DFT-LDA run on scandium bismuth sulfide ScBiS [P4/nmm] (remark: doubtful) finished: lowest optical phonon at the zone centre (negative if imaginary) = -92.11 cm⁻¹
r²SCAN run on AgGaSn2 intermetallic [P4/mmm] finished: lowest optical phonon at the zone centre (negative if imaginary) = 26.48 cm⁻¹
rVV10 run on H3S2 [P1], under 1.5 GPa pressure finished: lowest optical phonon at the zone centre (negative if imaginary) = 65.18 cm⁻¹
PET-OMat-S (machine-learned potential) run on ordered In0.25Ga0.75P [R3m], in the unit cell of InGa3As4 finished: lowest optical phonon at the zone centre (negative if imaginary) = 54.43 cm⁻¹
r²SCAN run on sodium tin oxide Na2Sn2O5 [C2/m] finished: lowest optical phonon at the zone centre (negative if imaginary) = -89.34 cm⁻¹, mean electronic relative permittivity = 3.154, long-wavelength refractive index (mean over directions) = 1.776
DFT-LDA run on Ca2MgSe3 [P-3m1] finished: lowest optical phonon at the zone centre (negative if imaginary) = 96.52 cm⁻¹
HSE run on MoSe3 [P6322] finished: lowest optical phonon at the zone centre (negative if imaginary) = -147.4 cm⁻¹
r²SCAN run on ordered Cd0.6Zn0.4Se0.4Te0.6 [R3m] finished: lowest optical phonon at the zone centre (negative if imaginary) = 23.94 cm⁻¹
PBE0-1/3 run on aluminum niobium oxide AlNbO4 [F-43m] finished: lowest optical phonon at the zone centre (negative if imaginary) = 54.34 cm⁻¹
r²SCAN run on YOs [P63/mmc] finished: lowest optical phonon at the zone centre (negative if imaginary) = 85.99 cm⁻¹
MACE-MPA-0+D3(BJ) (machine-learned potential) run on La2Si2O7 [C2/m] finished: lowest optical phonon at the zone centre (negative if imaginary) = 47.90 cm⁻¹
PET-OMAD-S+D3(BJ) (machine-learned potential) run on magnesium cadmium zinc telluride MgCd2Zn3Te6 [Pmm2] finished: lowest optical phonon at the zone centre (negative if imaginary) = 27.25 cm⁻¹, mean lattice thermal conductivity at 300 K = 3.861 W/(m K), mean lattice thermal conductivity at 300 K with a single isotope of each element = 3.946 W/(m K)
SevenNet-l3i5+D3(BJ) (machine-learned potential) run on PNO2F6 [C2/m], under 2 GPa pressure finished: lowest optical phonon at the zone centre (negative if imaginary) = 21.06 cm⁻¹
GGA-PBEsol run on cadmium mercury telluride Cd2HgTe3 [P3m1] finished: lowest optical phonon at the zone centre (negative if imaginary) = 21.90 cm⁻¹, mean lattice thermal conductivity at 300 K = 2.284 W/(m K), lattice thermal conductivity across the c axis at 300 K = 2.361 W/(m K), lattice thermal conductivity along the c axis at 300 K = 2.130 W/(m K), mean lattice thermal conductivity at 300 K with a single isotope of each element = 2.303 W/(m K)
MACE-MPA-0 (machine-learned potential) run on silver lithium cadmium oxide AgLiCdO2 [P3m1] finished: lowest optical phonon at the zone centre (negative if imaginary) = 47.02 cm⁻¹
PET-OMAD-S (machine-learned potential) run on ZrAuIn intermetallic [P63mc] finished: lowest optical phonon at the zone centre (negative if imaginary) = 68.08 cm⁻¹
GGA-PBEsol run on Cu4SnBi intermetallic [F-43m] finished: lowest optical phonon at the zone centre (negative if imaginary) = 76.75 cm⁻¹
PET-OMat-S (machine-learned potential) run on Ga2Al2N3P [P3m1] finished: lowest optical phonon at the zone centre (negative if imaginary) = 79.73 cm⁻¹
GGA-PBEsol run on LaAlIn2O6 [R-3] finished: lowest optical phonon at the zone centre (negative if imaginary) = 104.0 cm⁻¹, mean electronic relative permittivity = 4.104, long-wavelength refractive index (mean over directions) = 2.026, birefringence (extraordinary less ordinary index) = -0.039
GGA-PBEsol run on MgLa4Cu intermetallic [P4/mmm] finished: lowest optical phonon at the zone centre (negative if imaginary) = 41.13 cm⁻¹
HSE run on hafnium niobium vanadium carbide Hf4NbVC6 [C2/m] finished: lowest optical phonon at the zone centre (negative if imaginary) = 85.35 cm⁻¹
EAM (force field) run on Ta4FeCo intermetallic [I422] finished: lowest optical phonon at the zone centre (negative if imaginary) = 70.99 cm⁻¹
GGA-PBEsol run on ordered Sc0.25Al0.5Ga0.25N [Pmm2] finished: lowest optical phonon at the zone centre (negative if imaginary) = 149.3 cm⁻¹, mean electronic relative permittivity = 5.663, long-wavelength refractive index (mean over directions) = 2.380
GGA-PBEsol run on potassium gallium bromide K4GaBr5 [I4], (001) biaxial strain, ε = +1% finished: lowest optical phonon at the zone centre (negative if imaginary) = 38.11 cm⁻¹, mean electronic relative permittivity = 3.098, long-wavelength refractive index (mean over directions) = 1.760, birefringence (extraordinary less ordinary index) = 0.031
GGA-PBEsol run on Ca2AgGa intermetallic [Fm-3m] finished: lowest optical phonon at the zone centre (negative if imaginary) = 68.85 cm⁻¹, electron-phonon coupling constant λ = 0.427, electrons' mean free path at 300 K = 6.488 nm
r²SCAN run on ordered Mg0.5Hg0.5S0.75Se0.25 [R3m], in the unit cell of Mg2Cd2S3Se finished: lowest optical phonon at the zone centre (negative if imaginary) = 19.29 cm⁻¹
GGA-PBEsol run on NaAgCdSiS2Se2 [P1] finished: lowest optical phonon at the zone centre (negative if imaginary) = 38.37 cm⁻¹, mean electronic relative permittivity = 6.189, long-wavelength refractive index (mean over directions) = 2.488
GGA-PBEsol run on chalcopyrite MgSiP2, -2% strain applied along the [110] axis finished: lowest optical phonon at the zone centre (negative if imaginary) = 110.6 cm⁻¹
GGA-PBEsol run on Zr2Fe2Sn intermetallic [Cmmm] finished: lowest optical phonon at the zone centre (negative if imaginary) = 110.6 cm⁻¹
MACE-MPA-0 (machine-learned potential) run on MoSi3C4 [Cm] finished: lowest optical phonon at the zone centre (negative if imaginary) = 162.8 cm⁻¹
PET-OMat-S (machine-learned potential) run on yttrium scandium indium nitride Y3Sc2InN6 [P3m1] finished: lowest optical phonon at the zone centre (negative if imaginary) = 72.45 cm⁻¹
GGA-PBEsol run on ZnAu2Al intermetallic [Cm] finished: lowest optical phonon at the zone centre (negative if imaginary) = 75.93 cm⁻¹